DFT results

tetragonal InZr3N (#127) by DFT (r2SCAN) -> volume 18.4 Å³ per atom